DFT results

| formula | symmetry | case | theory | remark | result |
|---|---|---|---|---|---|
| TiVS₄ | P2/m, monoclinic | - | rVV10 | - | average of the 6 shortest interatomic distances from the Ti site 2.430 Å |
| Cu₂GeS₂Se | Imm2, orthorhombic | - | HSE06 | - | modulus of rigidity (Hill average) 32.42 GPa; aggregate Young's modulus Y (VRH) 84.16 GPa; Hill-averaged Poisson ratio 0.298; v_L (polycrystal) 4.837 km s⁻¹; shear sound speed (polycrystalline) 2.595 km s⁻¹; elastic-constant Debye temperature T_D 319.4 K |
| Hf2Se3Te | P3m1 | -2.25% uniaxial strain along [1-100] | r2SCAN+D3(BJ) | - | minimum optical phonon frequency ω_min at the Γ point (imaginary modes negative) 19.77 cm⁻¹ |
| Sr3Ca3CoCu2Al3 | Cm | - | PBEsol | - | density of states N(E) averaged over approximately E_F ± 0.4 eV 0.882 states/eV per atom |
| MnSe₂ (manganese diselenide) | P6₃/mmc, hexagonal | - | BEEF-vdW | not the ground state; doubtful | density of states N(E) averaged over approximately E_F ± 0.2 eV 0.433 states/eV per atom |
| AlB₃N₄ | Pm, monoclinic | - | r2SCAN+rVV10 | - | cell parameter a 4.462 Å; lattice constant b 2.623 Å; c-axis length 5.209 Å; ρ 3.175 g/cc; average nearest-neighbor distance 1.537 Å; β angle of the conventional unit cell 97.87 degrees |
| TaHf₄VC₃ | P3m1, trigonal | - | PET-OMat-S (machine-learned potential) | - | formation energy from the elements -0.59 eV/atom |
| Ba₂Zn₄Al₂SiGe | Amm2, orthorhombic | - | r2SCAN+SOC | - | atomic volume 21.7 Å³ per atom |
| InB₄NAs₄ | R3m, rhombohedral | +1.2% (101̄0) biaxial strain | HSE06 | - | atomic volume 14.4 Å³ per atom |
| LaGeAl | P6₃/mmc, hexagonal | - | HSE06 | doubtful | density of states N(E) averaged over approximately E_F ± 0.2 eV 0.174 states/eV per atom |
| NbVCl₆ | I4/mmm, tetragonal | - | r2SCAN | not the ground state | frequency of the highest optical mode at Γ in the computed cell 364.2 cm⁻¹; largest local spin magnetic moment μ_spin 2.431 μ_B |
| LiZn₂ScSe₄ | I4̄2m, tetragonal | cell parameters taken from LiZn₂GaSe₄ | HSE06 | - | calculated band gap 3.26 eV |